LAK on r2SCAN geometries run on amorphous InGaZnO4 of low density (5.24 g/cm³), Ga atom (bonded to 4 O; 3.85 Å from the defect) at interstitial H (charge -1; as H on metal; nearest metals Zn at 1.7 Å, Zn at 1.8 Å, Zn at 2.9 Å, In at 3.0 Å and Ga at 3.6 Å) (remark: such values missed their lab check; a learned potential made the glass; usually not the lowest form at this charge; includes a lasting rearrangement of the glass) finished: ⁷¹Ga quadrupolar coupling constant C_Q = -27.5 MHz